Computed values

PBEsol at r²SCAN's lattice predicts that beryllium incorporated on the indium sublattice paired with silicon incorporated on the indium sublattice in zinc-blende InP (defect charge 0, Cs point symmetry) (remark: further local modes may be missing; the cell may be too small) has a ⟨d(Be–P)⟩ (defect Be, 3 neighbors, 64-site cell, 1 k-point) of 2.257 Å and a ⟨d(Si–P)⟩ (defect Si, 4 neighbors, 64-site cell, 1 k-point) of 2.333 Å.